Simulation summary

Calculations on the gas-phase dissociative ionization e⁻ + WOF4(OMe2) → WOF4 + Me2O⁺ + 2 e⁻ with ωB97M-V//ωB97X-D3(BJ) (remark: not checked against measurements) yield a thermochemical reaction threshold ΔE(0 K) of 10.67 eV.
Calculations on the gas-phase electron-impact dissociative ionization MoO$_2$ClBr + e⁻ → Br⁺ + MoO$_2$Cl + 2e⁻ with CCSD(T)//ωB97X-D3(BJ) (remark: not checked against measurements; some of this molecule's thresholds have a large triples correction) yield a thermochemical reaction threshold ΔE(0 K) of 15.24 eV.
With B2GP-PLYP-D3(BJ)//ωB97X-D3(BJ), we obtain for the gas-phase dissociative electron attachment e⁻ + MoCl4(OtBu) → MoCl4 + OtBu⁻ (remark: not checked against measurements) a thermochemical reaction threshold ΔE(0 K) of 1.00 eV.
Calculations on the gas-phase ion-pair formation e⁻ + ZrCl3(NEt2) → ZrCl3⁻ + NEt2⁺ (rearranged) + e⁻ with PBE0-D3(BJ)//ωB97X-D3(BJ) (remark: not checked against measurements; a ground state's spin is unsure) yield a thermochemical reaction threshold ΔE(0 K) of 7.66 eV.